Crystal & System & Theory & Remark & Result \\
\hline
Ni(dmap)2 adsorbed on Ni/Si-terminated NiSi(111) precovered with 2.6 H per nm² & 1.54 nm² cell, dmap: 1-dimethylamino-2-propoxide & rev-vdW-DF2 & - & net Bader charge on the adsorbate -1.58 e; work function change on adsorption -1.30 eV; highest harmonic wavenumber of the adsorbate 3069 cm-1 \\
C$_{2}$H$_{4}$ on clean In$_{0.5}$Ga$_{0.5}$As(110) & molecular adsorbate, areal density 0.69 nm⁻² & r²SCAN+rVV10 & the alloy is an ordered stand-in & net Bader charge on the adsorbate 0.04 e; vacuum level shift on adsorption -0.31 eV \\
CH$_{3}$CHOH(ads) on Pt(111) & - & rev-vdW-DF2 & - & net Bader charge on the adsorbate 0.17 e; work function change on adsorption (one adsorbate per 1.29 nm²) -0.42 eV; highest harmonic wavenumber of the adsorbate 3443 cm-1 \\
adsorbed CH$_{3}$CHC on Al-terminated Ni$_{2}$Al$_{3}$(10$\bar{1}$1) & - & rev-vdW-DF2 & - & net Bader charge on the adsorbate -2.63 e; work function change on adsorption (one adsorbate per 1.21 nm²) 0.05 eV; highest harmonic wavenumber of the adsorbate 2984 cm-1 \\
adsorbed CH$_{3}$OH on Rh(111) with preadsorbed O at 11.9 atoms/nm² & surface cell area 1.01 nm² & rev-vdW-DF2 & - & net Bader charge on the adsorbate 0.15 e; work function change on adsorption -0.97 eV; highest harmonic wavenumber of the adsorbate 3459 cm-1 \\
adsorbed CCH$_{2}$CH$_{2}$CCCHCHC on Ir(111) with preadsorbed N at 3.9 atoms/nm² & surface cell area 1.03 nm² & rev-vdW-DF2 & - & net Bader charge on the adsorbate -0.61 e; work function change on adsorption -1.29 eV; highest harmonic wavenumber of the adsorbate 3095 cm-1 \\
SiH$_{3}$SiHSiH$_{3}$ adsorbed on the N(CH$_{3}$)$_{2}$-precovered Si-terminated Mo$_{3}$Si(110) surface (3.7 N(CH$_{3}$)$_{2}$/nm²) & surface cell area 1.35 nm² & rev-vdW-DF2 & the layer rearranges into a higher form than its reference, and a lower one may exist; an adsorbate has partly split; the search may have missed a lower arrangement of the layer & net Bader charge on the adsorbate -0.52 e; work function change on adsorption 0.40 eV; highest harmonic wavenumber of the adsorbate 2155 cm-1 \\
adsorbed CH$_{3}$ on Si-terminated NbSi$_{2}$(10$\bar{1}$2) carrying 16.9 pre-adsorbed Nb per nm² & surface cell area 1.53 nm² & rev-vdW-DF2 & the surface itself rearranges; the layer rearranges into a lower form than its reference; an adsorbed state may be short-lived; the layer is metastable & net Bader charge on the adsorbate -0.63 e; work function change on adsorption -0.09 eV; highest harmonic wavenumber of the adsorbate 2964 cm-1 \\